Relaxed structures from a DFT study of these cases:
- bis(ethylcyclopentadienyl)ruthenium adsorbed on a full inhibitor layer of bis(dimethylamino)dimethylsilane (bound by SiMe2(NMe2)2 + H* → SiC4H12N* + C2H7N; 1.9 per nm²) on a disordered RuO2 layer on Ru(0001), with 3.8 OH per nm² (a model of ruthenium's native oxide)
- the reaction O-H* + Ru(EtCp)2 → O-Ru(EtCp)* + EtCpH (Ru(EtCp)2 = bis(ethylcyclopentadienyl)ruthenium) at a full inhibitor layer of bis(dimethylamino)dimethylsilane (bound by SiMe2(NMe2)2 + H* → SiC4H12N* + C2H7N; 1.9 per nm²) on a disordered RuO2 layer on Ru(0001), with 3.8 OH per nm² (a model of ruthenium's native oxide)
- the reaction Ru(EtCp)2 → C14H17Ru* + H* (by C-H scission; Ru(EtCp)2 = bis(ethylcyclopentadienyl)ruthenium) at a full inhibitor layer of bis(dimethylamino)dimethylsilane (bound by SiMe2(NMe2)2 + H* → SiC4H12N* + C2H7N; 1.9 per nm²) on a disordered RuO2 layer on Ru(0001), with 3.8 OH per nm² (a model of ruthenium's native oxide)
- the reaction O-[C4H12NSi]* + Ru(EtCp)2 → O-Ru(EtCp)* + [C4H12NSi]EtCp (Ru(EtCp)2 = bis(ethylcyclopentadienyl)ruthenium) at a full inhibitor layer of bis(dimethylamino)dimethylsilane (bound by SiMe2(NMe2)2 + H* → SiC4H12N* + C2H7N; 1.9 per nm²) on a disordered RuO2 layer on Ru(0001), with 3.8 OH per nm² (a model of ruthenium's native oxide)
- bis(ethylcyclopentadienyl)ruthenium adsorbed on a full inhibitor layer of bis(dimethylamino)dimethylsilane (bound by SiMe2(NMe2)2 + H* → SiC4H12N* + C2H7N; 1.9 per nm²), less one molecule per cell, on a disordered RuO2 layer on Ru(0001), with 3.8 OH per nm² (a model of ruthenium's native oxide)
- the reaction Ru(EtCp)2 → C14H17Ru* + H* (by C-H scission; Ru(EtCp)2 = bis(ethylcyclopentadienyl)ruthenium) at a full inhibitor layer of bis(dimethylamino)dimethylsilane (bound by SiMe2(NMe2)2 + H* → SiC4H12N* + C2H7N; 1.9 per nm²), less one molecule per cell, on a disordered RuO2 layer on Ru(0001), with 3.8 OH per nm² (a model of ruthenium's native oxide)
- the reaction O-H* + Ru(EtCp)2 → O-Ru(EtCp)* + EtCpH (Ru(EtCp)2 = bis(ethylcyclopentadienyl)ruthenium) at a full inhibitor layer of bis(dimethylamino)dimethylsilane (bound by SiMe2(NMe2)2 + H* → SiC4H12N* + C2H7N; 1.9 per nm²), less one molecule per cell, on a disordered RuO2 layer on Ru(0001), with 3.8 OH per nm² (a model of ruthenium's native oxide)
- the reaction [C4H12NSi]* + Ru(EtCp)2 → EtCp* + [C4H12NSi]Ru(EtCp)* (Ru(EtCp)2 = bis(ethylcyclopentadienyl)ruthenium) at a full inhibitor layer of bis(dimethylamino)dimethylsilane (bound by SiMe2(NMe2)2 + H* → SiC4H12N* + C2H7N; 1.9 per nm²), less one molecule per cell, on a disordered RuO2 layer on Ru(0001), with 3.8 OH per nm² (a model of ruthenium's native oxide)

They can include metastable forms and reference structures, such as a clean host or a free molecule. Learned potentials proposed many of the starting structures, and made any amorphous part.

A slab (C22H46N2O35Ru92Si2, net moment 0.6 μB), relaxed in r2SCAN+rVV10 with the first 25 atoms held:
199
Lattice="13.485 0 0 -6.7425 11.6784 0 0 0 30" pbc="T T F"
Ru 1.348 0.779 6
Ru 4.045 0.779 6
Ru 6.742 0.779 6
Ru 9.439 0.779 6
Ru 12.136 0.779 6
Ru 0 3.114 6
Ru 2.697 3.114 6
Ru 5.394 3.114 6
Ru 8.091 3.114 6
Ru 10.788 3.114 6
Ru -1.349 5.45 6
Ru 1.348 5.45 6
Ru 4.045 5.45 6
Ru 6.742 5.45 6
Ru 9.439 5.45 6
Ru -2.697 7.786 6
Ru 0 7.786 6
Ru 2.697 7.786 6
Ru 5.394 7.786 6
Ru 8.091 7.786 6
Ru -4.046 10.121 6
Ru -1.349 10.121 6
Ru 1.348 10.121 6
Ru 4.045 10.121 6
Ru 6.742 10.121 6
Ru 10.797 1.536 8.047
Ru 5.389 1.565 8.025
Ru -1.35 3.894 8.035
Ru 1.336 3.892 8.01
Ru 4.022 3.908 8.034
Ru 9.428 3.881 7.999
Ru -2.68 6.231 8.032
Ru -0.022 6.242 8.02
Ru 2.733 6.246 8.035
Ru -1.357 8.567 8.041
Ru 1.359 8.572 8.031
Ru 6.753 8.559 8.049
Ru -2.711 10.892 8.035
Ru 0.001 10.896 8.043
Ru 0.007 1.529 8.086
Ru 2.65 1.559 8.063
Ru 8.094 1.564 8.073
Ru 6.751 3.889 8.055
Ru 5.407 6.223 8.085
Ru 8.073 6.251 8.06
Ru -4.042 8.545 8.067
Ru 4.083 8.592 8.077
Ru -5.378 10.909 8.05
Ru 2.713 10.883 8.094
Ru 5.4 10.91 8.074
Ru 10.72 3.058 10.036
Ru 9.442 5.423 10.024
Ru 1.355 5.531 9.988
Ru 6.664 0.74 10.11
Ru 4.021 0.863 10.064
Ru 5.415 3.087 10.08
Ru -0.04 3.195 10.074
Ru 2.59 3.183 10.104
Ru 6.771 5.372 10.136
Ru -2.676 7.73 10.125
Ru -0.009 7.803 10.084
Ru 2.785 7.8 10.099
Ru 1.256 10.046 10.125
Ru -3.954 10.055 10.144
Ru -1.293 10.131 10.109
Ru 6.814 10.222 10.098
Ru 9.449 0.834 10.164
Ru 12.17 0.857 10.236
Ru 8.117 3.064 10.186
Ru -1.304 5.419 10.151
Ru 4.094 5.443 10.151
Ru 5.465 7.721 10.17
Ru 8.133 7.796 10.183
Ru 1.294 0.842 10.306
Ru 4.245 10.076 10.294
O 2.582 10.802 11.387
O 9.557 2.458 11.673
O -0.633 4.257 11.808
O 9.541 5.063 11.914
O 1.205 6.17 11.891
O -2.838 9.946 11.879
O 6.325 0.558 12.006
O 3.899 1.25 11.969
O 2.238 3.494 12.063
O 5.674 7.4 12.14
O 3.05 8.01 12.072
O 12.006 1.281 12.168
O 6.868 4.733 12.224
O 4.979 10.114 12.25
O 1.23 1.162 12.303
Ru 6.54 2.479 12.298
O 8.277 7.677 12.295
Ru -4.056 11.522 12.341
Ru 4.096 3.149 12.396
O 4.182 5.199 12.356
Ru 6.491 11.483 12.369
Ru -0.241 7.59 12.614
Ru -3.161 8.099 12.622
Ru 6.639 8.995 12.572
Ru 1.702 9.38 12.617
Ru -2.139 5.529 12.654
Ru -0.872 10.421 12.758
Ru 0.921 4.671 13.09
O -5.476 10.368 13.052
Ru 8.279 5.756 13.219
Ru 2.668 6.41 13.198
Ru 5.784 5.865 13.46
O -1.51 8.66 13.526
H 7.931 0.713 13.572
Ru 9.502 2.745 13.59
O 7.832 1.678 13.689
O 5.245 2.591 13.737
O -0.503 5.94 13.663
O 0.726 10.535 13.747
O 11.064 3.995 13.779
O -3.425 6.545 13.766
O 1.335 7.83 13.791
O -2.33 11.238 13.916
Ru 11.933 2.223 14.065
O 8.428 4.085 14.2
O 4.262 6.838 14.275
O 12.954 0.512 14.371
O 10.278 1.277 14.358
O 0.227 3.275 14.397
H 3.801 9.188 14.351
O 2.216 5.04 14.463
H 7.151 7.63 14.559
H 5.505 3.77 14.655
O 7.233 6.653 14.666
C 6.014 9.242 14.661
O 5.759 4.678 14.941
H 5.68 11.558 14.874
C 4.629 9.452 14.992
H 4.296 7.087 15.237
H -3.864 9.162 15.34
H 2.033 0.018 15.515
H 2.929 1.522 15.624
Si -2.228 11.353 15.57
H -2.731 7.874 15.704
H 6.916 0.265 15.824
H 5.9 1.696 15.833
C 6.732 9.749 15.807
Si -0.065 3.833 15.938
H -1.423 5.945 15.862
H 7.803 9.767 15.92
C 2.896 0.492 15.99
H 10.455 4.369 15.955
H -0.403 8.564 16.023
N -1.576 2.831 16.131
H 0.294 6.26 16.063
C -3.143 8.811 16.088
C 5.964 0.665 16.179
C 4.474 10.143 16.234
H 2.876 11.529 16.204
C -0.515 5.583 16.339
N -2.104 9.796 16.3
H 4.345 5.45 16.537
H 2.393 9.88 16.452
H 9.845 2.812 16.554
C 10.682 3.515 16.586
H -0.449 1.146 16.691
Ru 5.416 8.253 16.715
C -0.866 9.216 16.777
C 5.809 10.323 16.75
C 3.148 10.617 16.75
H 11.283 0.989 16.886
H 2.146 3.896 16.912
C 12.129 1.662 16.991
H 6.952 5.745 16.957
H -3.701 8.585 17.01
H -0.15 9.996 17.035
H 2.736 0.513 17.071
H 1.492 2.274 17.12
C 1.241 3.329 17.146
C 4.785 6.166 17.215
H 2.165 6.759 17.196
H 5.974 0.665 17.273
H -0.642 5.63 17.428
C 6.181 6.3 17.465
H 10.808 3.849 17.622
H -1.045 8.612 17.677
H 6.077 10.792 17.686
H 12.215 1.968 18.04
C 4.073 7.098 18.03
C 2.583 7.178 18.117
H 0.931 3.597 18.16
H 2.249 8.217 18.164
C 3.065 10.87 18.25
C 6.353 7.316 18.445
H 2.073 11.24 18.517
H 3.792 11.613 18.583
C 5.054 7.811 18.796
H 3.25 9.959 18.818
H 7.291 7.658 18.854
H 2.367 5.372 19.305
C 2.046 6.415 19.33
H 0.955 6.44 19.353
H 4.853 8.583 19.523
H 2.415 6.855 20.259

A slab (C8H28N2O35Ru91Si2, net moment 0.8 μB), relaxed in r2SCAN+rVV10 with the first 25 atoms held:
166
Lattice="13.485 0 0 -6.7425 11.6784 0 0 0 25" pbc="T T F"
Ru 1.348 0.779 6
Ru 4.045 0.779 6
Ru 6.742 0.779 6
Ru 9.439 0.779 6
Ru 12.136 0.779 6
Ru 0 3.114 6
Ru 2.697 3.114 6
Ru 5.394 3.114 6
Ru 8.091 3.114 6
Ru 10.788 3.114 6
Ru -1.349 5.45 6
Ru 1.348 5.45 6
Ru 4.045 5.45 6
Ru 6.742 5.45 6
Ru 9.439 5.45 6
Ru -2.697 7.786 6
Ru 0 7.786 6
Ru 2.697 7.786 6
Ru 5.394 7.786 6
Ru 8.091 7.786 6
Ru -4.046 10.121 6
Ru -1.349 10.121 6
Ru 1.348 10.121 6
Ru 4.045 10.121 6
Ru 6.742 10.121 6
Ru 5.384 1.558 8.03
Ru -1.351 3.897 8.045
Ru 1.336 3.896 8.021
Ru 4.022 3.909 8.036
Ru 9.43 3.88 8.008
Ru -2.68 6.224 8.036
Ru -0.025 6.242 8.031
Ru 2.73 6.246 8.044
Ru -4.041 8.544 8.041
Ru -1.35 8.57 8.044
Ru 1.359 8.571 8.036
Ru 6.744 8.555 8.02
Ru -5.378 10.92 8.032
Ru -2.705 10.895 8.036
Ru 0.001 10.894 8.049
Ru 0.009 1.538 8.083
Ru 10.793 1.541 8.057
Ru 2.661 1.562 8.071
Ru 8.097 1.563 8.083
Ru 6.75 3.882 8.058
Ru 5.409 6.214 8.075
Ru 8.075 6.237 8.057
Ru 4.075 8.592 8.071
Ru 2.709 10.883 8.098
Ru 5.393 10.918 8.06
Ru 9.441 5.418 10.045
Ru 1.349 5.528 10.006
Ru 6.819 10.252 10.049
Ru 6.663 0.743 10.117
Ru 4.021 0.877 10.105
Ru 5.407 3.084 10.083
Ru 10.717 3.062 10.055
Ru -0.038 3.202 10.087
Ru 2.594 3.187 10.114
Ru 6.769 5.36 10.142
Ru -2.689 7.739 10.1
Ru -0.012 7.8 10.096
Ru 2.783 7.802 10.109
Ru 8.164 7.78 10.131
Ru 1.252 10.042 10.136
Ru -3.988 10.069 10.103
Ru -1.301 10.128 10.14
Ru 9.456 0.836 10.181
Ru 12.176 0.848 10.211
Ru 8.128 3.065 10.21
Ru -1.314 5.428 10.188
Ru 4.099 5.453 10.156
Ru 5.433 7.703 10.153
Ru 1.311 0.828 10.269
Ru 4.244 10.069 10.274
O 2.598 10.791 11.387
O 9.541 2.446 11.695
O -0.611 4.242 11.839
O -2.767 9.897 11.803
O 1.209 6.134 11.935
O 6.34 0.612 12.026
O 3.931 1.317 12.005
O 9.549 5.087 11.968
O 2.245 3.485 12.076
O 5.688 7.389 12.059
O 8.415 7.641 12.134
O 3.027 8.019 12.094
O 12.04 1.241 12.165
Ru 6.802 8.94 12.23
O 5.079 10.015 12.219
O 1.297 1.074 12.3
Ru 6.555 2.533 12.316
O 6.83 4.776 12.262
Ru 6.525 11.429 12.335
Ru 4.112 3.219 12.426
O 4.153 5.27 12.403
Ru -3.949 11.508 12.351
Ru -0.249 7.537 12.624
Ru -3.053 8.053 12.613
Ru 1.68 9.396 12.637
Ru -2.122 5.506 12.727
Ru -0.859 10.46 12.785
O -5.432 10.269 12.9
Ru 0.94 4.641 13.135
Ru 8.251 5.795 13.243
Ru 2.662 6.438 13.24
Ru 5.784 5.996 13.501
O -1.449 8.688 13.537
H 7.891 0.774 13.649
Ru 9.502 2.771 13.643
O 5.33 2.781 13.748
O -0.483 5.909 13.734
O 0.743 10.603 13.746
O 7.797 1.742 13.758
O 11.112 3.912 13.826
O -3.401 6.556 13.809
O 1.303 7.856 13.803
O -2.511 11.166 13.898
Ru 11.924 2.062 14.047
O 8.435 4.158 14.246
O 10.261 1.21 14.326
O 7.195 6.969 14.348
O 12.843 0.237 14.356
O 0.254 3.109 14.355
O 4.26 7.004 14.424
O 2.25 5.045 14.497
H 5.425 11.298 14.668
H 5.776 3.972 14.867
O 5.621 4.914 15.063
H 4.182 6.536 15.271
H 1.685 0.056 15.369
H -4.886 10.008 15.529
Si -2.665 11.132 15.568
H -1.895 7.768 15.757
H 5.818 1.196 15.864
H 4.212 1.884 15.891
H 0.119 9.142 15.899
C -4.491 10.96 15.89
Si 0.053 3.462 15.964
H -1.158 5.644 16.041
N 11.976 2.513 16.149
H 10.636 4.16 16.065
H -3.469 8.465 16.145
C 4.802 1.03 16.231
H 0.575 5.829 16.286
N -1.847 9.807 16.293
C -2.413 8.479 16.412
C -0.285 5.195 16.508
H -0.006 10.808 16.478
H 12.98 0.709 16.646
H 9.916 2.617 16.574
C 10.799 3.257 16.647
C -0.427 9.809 16.582
H 1.679 1.731 16.722
H 11.207 0.654 16.778
H 2.303 3.378 16.8
C 12.096 1.269 16.941
C 1.422 2.755 16.981
H -4.701 11.031 16.961
H 4.818 1.034 17.324
H -2.317 8.116 17.445
H -0.43 5.184 17.594
H -0.248 9.46 17.608
H 10.943 3.522 17.698
H 12.161 1.515 18.005
H 1.195 2.802 18.049

A slab (C22H46N2O35Ru92Si2, net moment 3.5 μB), relaxed in r2SCAN+rVV10 with the first 25 atoms held:
199
Lattice="13.485 0 0 -6.7425 11.6784 0 0 0 30" pbc="T T F"
Ru 1.348 0.779 6
Ru 4.045 0.779 6
Ru 6.742 0.779 6
Ru 9.439 0.779 6
Ru 12.136 0.779 6
Ru 0 3.114 6
Ru 2.697 3.114 6
Ru 5.394 3.114 6
Ru 8.091 3.114 6
Ru 10.788 3.114 6
Ru -1.349 5.45 6
Ru 1.348 5.45 6
Ru 4.045 5.45 6
Ru 6.742 5.45 6
Ru 9.439 5.45 6
Ru -2.697 7.786 6
Ru 0 7.786 6
Ru 2.697 7.786 6
Ru 5.394 7.786 6
Ru 8.091 7.786 6
Ru -4.046 10.121 6
Ru -1.349 10.121 6
Ru 1.348 10.121 6
Ru 4.045 10.121 6
Ru 6.742 10.121 6
Ru 10.798 1.542 8.043
Ru 5.388 1.568 8.036
Ru -1.35 3.906 8.036
Ru 1.339 3.894 8.03
Ru 4.035 3.894 8.046
Ru 9.427 3.882 8.01
Ru -2.687 6.223 8.036
Ru -0.032 6.239 8.039
Ru 2.723 6.231 8.049
Ru -4.044 8.551 8.047
Ru -1.357 8.564 8.042
Ru 1.351 8.567 8.04
Ru 6.744 8.556 8.023
Ru -5.376 10.919 8.036
Ru -2.707 10.903 8.041
Ru 0 10.883 8.038
Ru 0.014 1.539 8.078
Ru 2.674 1.566 8.075
Ru 8.088 1.559 8.071
Ru 6.749 3.888 8.058
Ru 5.399 6.218 8.071
Ru 8.08 6.241 8.06
Ru 4.074 8.595 8.073
Ru 2.704 10.866 8.085
Ru 5.387 10.92 8.06
Ru 10.724 3.069 10.035
Ru 1.325 5.531 10.025
Ru 6.807 10.239 10.047
Ru 6.673 0.73 10.114
Ru 9.475 0.815 10.15
Ru 4.037 0.893 10.143
Ru 5.49 3.061 10.132
Ru -0.056 3.193 10.072
Ru 6.765 5.424 10.135
Ru 9.42 5.417 10.063
Ru -2.705 7.738 10.094
Ru -0.04 7.798 10.098
Ru 2.762 7.796 10.097
Ru 8.144 7.795 10.139
Ru 1.249 10.025 10.139
Ru -3.974 10.08 10.112
Ru -1.306 10.105 10.115
Ru 12.176 0.841 10.185
Ru 8.085 3.048 10.205
Ru 2.546 3.147 10.161
Ru -1.335 5.426 10.211
Ru 4.087 5.464 10.165
Ru 5.411 7.722 10.154
Ru 1.338 0.825 10.267
Ru 4.23 10.1 10.287
O 2.565 10.745 11.422
O 9.535 2.379 11.577
O -0.736 4.222 11.822
O -2.776 9.834 11.843
O 6.614 0.257 12.011
O 4.053 1.386 12.038
O 9.378 5.085 11.99
O 1.109 6.115 11.955
O 12.074 1.289 12.14
O 2.126 3.483 12.086
O 5.555 7.596 12.106
O 2.923 7.984 12.075
Ru 4.035 3.409 12.247
O 6.756 5.284 12.153
O 8.381 7.694 12.194
O 5.098 10.123 12.23
O 1.378 1.095 12.289
Ru 6.835 2.099 12.338
O 4.085 5.403 12.339
Ru 6.805 9.034 12.258
Ru 6.58 11.493 12.337
Ru -3.863 11.547 12.366
Ru -3.071 7.994 12.644
Ru -2.25 5.426 12.744
Ru -0.349 7.487 12.666
Ru 1.64 9.335 12.679
Ru -0.843 10.264 12.827
O -5.381 10.337 12.929
Ru 0.81 4.594 13.13
O 5.586 3.102 13.171
Ru 8.153 5.949 13.271
Ru 2.578 6.401 13.307
Ru 8.998 2.8 13.493
Ru 5.61 6.195 13.496
O 10.79 3.698 13.597
O -1.531 8.594 13.673
O -0.619 5.821 13.76
O -3.473 6.504 13.863
O 1.22 7.799 13.862
O 0.719 10.45 13.882
O -2.425 11.209 13.872
Ru 11.811 2.026 13.995
O 10.075 1.353 14.146
O 12.775 0.245 14.344
H 7.746 0.744 14.284
O 7.467 1.684 14.265
O 8.184 4.304 14.319
O 0.113 3.093 14.363
O 4.068 6.923 14.353
O 2.132 4.971 14.49
O 7.024 7.153 14.499
H 5.358 11.269 14.568
H 6.374 4.342 14.802
O 5.562 4.878 14.89
H 3.427 2.201 15.151
H 6.731 9.741 15.201
H 5.168 2.178 15.354
H 4.227 8.44 15.36
H 4.165 10.174 15.431
H -4.981 11.275 15.527
Si -2.524 11.574 15.491
C 4.241 1.734 15.717
H 10.518 4.14 15.893
C 4.605 9.295 15.936
H -4.181 9.749 15.856
Si -0.109 3.365 15.979
H -0.212 9.056 16.012
C 6.113 9.368 16.009
N 11.788 2.463 16.103
H -1.196 5.621 16.08
H 9.61 6.133 16.051
C -4.134 10.824 16.055
H -1.956 8.915 16.203
H 0.54 5.674 16.344
H 2.25 7.522 16.317
H 0.842 11.308 16.287
H 9.716 2.658 16.426
N -1.222 10.881 16.37
C 10.621 3.264 16.523
Ru 7.16 7.461 16.535
H 7.482 4.599 16.624
C -0.366 5.103 16.557
C -1.077 9.451 16.563
H 10.892 0.649 16.688
H 12.667 0.608 16.654
H 6.549 1.006 16.689
H 1.42 1.544 16.702
H 4.11 2.011 16.766
C -0.063 11.613 16.83
C 11.801 1.218 16.9
C 8.908 6.287 16.858
C 1.167 2.55 17.034
H 2.072 3.159 16.988
H 4.687 5.081 17.055
H -4.271 10.985 17.128
C 7.782 5.483 17.162
H 2.128 9.816 17.281
C 2.225 7.676 17.398
C 4.173 9.261 17.371
C 6.475 9.449 17.359
H 10.728 3.57 17.569
H -0.519 5.094 17.642
H -0.935 9.22 17.63
C 8.89 7.432 17.738
H 1.191 7.563 17.728
H 7.398 9.879 17.724
H 5.522 3.755 17.846
H -3.861 8.225 17.759
C 2.755 9.065 17.774
H 2.824 6.888 17.861
H 0.111 11.42 17.899
H 11.819 1.459 17.968
C 4.957 4.671 18.03
H 0.841 2.506 18.077
C 7.03 6.13 18.212
C 5.256 9.352 18.169
H 4.045 4.394 18.563
C 7.768 7.287 18.61
C 5.768 5.659 18.857
H 2.658 9.223 18.853
H 5.164 6.539 19.103
H 5.24 9.338 19.253
H 7.472 7.972 19.389
H 6.043 5.204 19.819

A slab (C15H36N2O35Ru92Si2, net moment 3.2 μB), relaxed in r2SCAN+rVV10 with the first 25 atoms held:
182
Lattice="13.485 0 0 -6.7425 11.6784 0 0 0 30" pbc="T T F"
Ru 1.348 0.779 6
Ru 4.045 0.779 6
Ru 6.742 0.779 6
Ru 9.439 0.779 6
Ru 12.136 0.779 6
Ru 0 3.114 6
Ru 2.697 3.114 6
Ru 5.394 3.114 6
Ru 8.091 3.114 6
Ru 10.788 3.114 6
Ru -1.349 5.45 6
Ru 1.348 5.45 6
Ru 4.045 5.45 6
Ru 6.742 5.45 6
Ru 9.439 5.45 6
Ru -2.697 7.786 6
Ru 0 7.786 6
Ru 2.697 7.786 6
Ru 5.394 7.786 6
Ru 8.091 7.786 6
Ru -4.046 10.121 6
Ru -1.349 10.121 6
Ru 1.348 10.121 6
Ru 4.045 10.121 6
Ru 6.742 10.121 6
Ru 10.794 1.546 8.044
Ru 5.389 1.567 8.038
Ru -1.352 3.906 8.04
Ru 1.338 3.895 8.027
Ru 4.037 3.893 8.041
Ru 9.425 3.883 8.02
Ru -2.688 6.219 8.041
Ru -0.034 6.238 8.039
Ru 2.721 6.23 8.047
Ru -4.044 8.548 8.041
Ru -1.355 8.566 8.041
Ru 1.35 8.568 8.039
Ru 6.749 8.555 8.022
Ru -5.377 10.921 8.033
Ru -2.707 10.902 8.042
Ru -0.003 10.886 8.044
Ru 0.015 1.541 8.075
Ru 2.677 1.564 8.073
Ru 8.086 1.561 8.075
Ru 6.748 3.886 8.061
Ru 5.402 6.213 8.072
Ru 8.078 6.235 8.064
Ru 4.071 8.596 8.066
Ru 2.702 10.867 8.088
Ru 5.385 10.92 8.053
Ru 10.721 3.073 10.044
Ru 1.324 5.528 10.023
Ru 6.804 10.252 10.031
Ru 6.673 0.733 10.12
Ru 9.473 0.816 10.15
Ru 5.482 3.066 10.133
Ru -0.053 3.194 10.074
Ru 9.414 5.418 10.08
Ru -2.702 7.739 10.085
Ru 5.406 7.721 10.137
Ru -0.037 7.796 10.097
Ru 2.76 7.798 10.089
Ru 8.15 7.789 10.137
Ru 1.244 10.023 10.142
Ru -3.992 10.082 10.1
Ru -1.311 10.098 10.128
Ru 12.177 0.837 10.174
Ru 4.039 0.895 10.156
Ru 8.079 3.044 10.221
Ru 2.556 3.146 10.151
Ru -1.337 5.424 10.22
Ru 6.764 5.421 10.154
Ru 4.082 5.465 10.161
Ru 1.339 0.821 10.266
Ru 4.225 10.098 10.272
O 2.567 10.747 11.419
O 9.524 2.369 11.587
O -0.716 4.205 11.824
O -2.733 9.825 11.816
O 6.624 0.284 12.024
O 9.365 5.093 12.029
O 1.126 6.105 11.956
O 12.081 1.275 12.133
O 4.076 1.387 12.057
O 2.155 3.468 12.081
O 5.539 7.608 12.078
O 2.917 7.99 12.063
O 6.757 5.321 12.174
O 8.407 7.688 12.197
Ru 6.816 9.026 12.227
O 5.113 10.115 12.198
O 1.39 1.082 12.293
Ru 4.047 3.406 12.26
O 4.078 5.406 12.324
Ru -3.848 11.532 12.347
Ru 6.593 11.485 12.324
Ru 6.804 2.12 12.383
Ru -3.029 7.984 12.638
Ru -0.329 7.471 12.657
Ru 1.643 9.343 12.684
Ru -2.237 5.404 12.76
Ru -0.828 10.279 12.83
O -5.362 10.323 12.886
Ru 0.835 4.578 13.121
O 5.593 3.17 13.27
Ru 8.19 5.999 13.32
Ru 2.586 6.414 13.306
Ru 9.018 2.746 13.504
Ru 5.591 6.261 13.455
O 10.809 3.647 13.604
O -1.496 8.599 13.659
O -0.595 5.805 13.751
O -3.419 6.513 13.884
O 1.225 7.804 13.86
O 0.73 10.466 13.888
O -2.462 11.164 13.868
Ru 11.844 1.967 13.992
O 10.104 1.319 14.136
O 12.709 0.112 14.322
H 7.732 0.709 14.289
O 7.479 1.657 14.295
O 0.163 3.05 14.338
O 4.096 6.988 14.32
O 8.232 4.299 14.41
H 5.238 11.16 14.429
O 2.172 4.971 14.482
O 7.045 7.124 14.549
H 5.833 4.091 14.696
O 5.738 4.992 15.061
H 3.602 2.093 15.219
H -5.135 11.392 15.411
H 5.317 1.842 15.505
H -4.525 9.767 15.505
Si -2.652 11.388 15.503
C 4.32 1.525 15.82
Ru 7.553 5.64 15.794
Si -0.041 3.341 15.947
H 10.541 3.973 15.949
C -4.373 10.776 15.897
H -1.221 5.548 16.003
N 11.903 2.363 16.103
H -0.802 8.508 16.158
H -2.553 8.672 16.21
H 0.495 5.684 16.341
N -1.501 10.486 16.398
H 0.606 10.463 16.379
H 9.844 2.442 16.491
C -0.39 5.068 16.518
H 6.62 0.379 16.596
H 12.893 0.554 16.603
C 10.717 3.096 16.567
C -1.624 9.059 16.632
H 11.124 0.502 16.706
H 1.572 1.605 16.719
C -0.225 11.003 16.85
C 12.009 1.116 16.89
H 4.174 1.798 16.866
H 2.17 3.256 16.898
H 8.515 8.093 16.852
C 1.289 2.618 17.004
H -4.563 10.769 16.975
H -3.28 6.013 17.076
C 8.258 7.101 17.192
C 9.148 5.996 17.291
H 6.649 2.528 17.575
H 10.849 3.396 17.612
H 5.086 4.503 17.603
H -0.585 5.05 17.596
C 6.941 6.66 17.569
H 6.039 7.254 17.573
C 8.376 4.88 17.746
H -1.611 8.839 17.71
H 8.732 3.872 17.879
C 7.025 5.27 17.923
H -0.127 10.9 17.941
H 12.055 1.356 17.958
H 0.995 2.618 18.057
C 5.885 4.402 18.345
C 6.271 2.939 18.514
H 5.409 2.342 18.811
H 7.041 2.816 19.279
H 5.485 4.799 19.285
